aqueous-phase hydrolysis of the Si-Ge linkage by water in the SiHF2-GeH3 cluster representing SiGe, microsolvated by 3 additional waters, in pure water, associative channel | PBE0-D3(BJ)/SMD//B3LYP-D4 (remark: this method missed its lab check; ωB97M-V's barriers for Ge and SiGe are far above those from measured etch rates) | Gibbs energy of activation at 25 °C taken as the largest increase from the reactants or any preceding minimum 65.1 kJ/mol | log10 k (Eyring, per bond, k in s⁻¹, 25 °C, pure water) 1.4
otherwise H-passivated 4H-SiC(11-20), reaction B(CH3)3(g) → B(CH3)2* + CH3* (dissociative adsorption; B(CH3)2 goes to the C atom and CH3 to the Si atom) at two bonded surface atoms (bare Si and bare C), A = 1.07 nm² per surface cell | HSE06-D3(BJ)//r²SCAN+rVV10 (remark: not checked against measurements) | E_ads of the unreacted molecule (negative = bound) -0.56 eV | overall reaction energy, from the separated reactants to the product -2.26 eV
thermal ALD of RuSi on Ru/Si-terminated CsCl-type RuSi(110) from Ru(acac)2(CO)2, then Si2H6, doses: 10 Pa for 2 s then 100 Pa for 10 s, with 5 s purges, acac: acetylacetonate | a mean-field microkinetic model on optB88-vdW//rev-vdW-DF2 (worse than guessing on published processes) (remark: this model missed its lab check; the model has no sink for the precursor's carbon, so any that stays limits growth; saturation is unsure, as dense layers rebuild the surface; no growth of RuSi, with solid SiO2 favoured; that may be false, as this functional puts deposition too far uphill) | net Ru growth per cycle at 100 °C 0.00 atoms/nm² | net Si growth per cycle at 100 °C 0.00 atoms/nm² | net Ru growth per cycle at 200 °C 0.00 atoms/nm² | net Si growth per cycle at 200 °C 0.00 atoms/nm² | net Ru growth per cycle at 300 °C 0.00 atoms/nm² | net Si growth per cycle at 300 °C 0.00 atoms/nm²
hydroxylated α-Al2O3(0001) with a bridging OH density of 15.3 nm⁻², band of the O-H stretch of hydrogen-bonded OH bonded to two Al (2 modes per cell) at the reacting site before the step O-H* + MoOCl4 → O-MoOCl3* + HCl, in-plane cell area of 1.4 nm² | rev-vdW-DF2 (remark: such values missed their lab check in r2SCAN+rVV10) | ω_harm (intensity-weighted mean) 3428 1/cm
gas-phase dissociative ionization e⁻ + Sc(MeCp)2 → Sc(MeCp) + MeCp⁺ + 2 e⁻ | B2GP-PLYP-D3(BJ)//ωB97X-D3(BJ) (remark: not checked against measurements; a ground state's spin is unsure) | thermochemical threshold at 0 K 12.47 eV
amorphous InGaZnO4, In atom (bonded to 5 O; to 6 O without the defect; 2.24 Å from the defect) at an O vacancy (charge 0; the missing O was bonded to 3 In and 1 Ga; nearest metals In at 1.8 Å, In at 2.0 Å, In at 2.2 Å, Ga at 2.4 Å and Ga at 3.3 Å) | HSE06 on r²SCAN geometries (remark: such values missed their lab check, which had only other elements; a learned potential made the glass) | ¹¹⁵In quadrupolar coupling constant C_Q 111 MHz
twin boundary on (21-31) in AlB2-type TiB2 | RPBE (remark: not checked against measurements) | grain boundary energy 2.726 J/m^2
the reactant complex of the gas-phase protolysis Ir(MeCp)(cod) + CH3OH → Ir(CH3O)(cod) + MeCpH, singlet; MeCpH: 1-methylcyclopentadiene, cod: 1,5-cyclooctadiene | ωB97X-D3(BJ) | length of the Ir–C bond that is cleaved in the reaction 2.20 Å | iridium-carbon bond order from Mayer analysis for the bond that the reaction breaks 1.97 | length of the H–O bond that is cleaved in the reaction 0.97 Å | hydrogen-oxygen bond order from Mayer analysis for the bond that the reaction breaks 0.89 | Ir–O separation for the bond created by the reaction 3.61 Å | Mayer bond order of the Ir–O bond formed in the reaction 0.03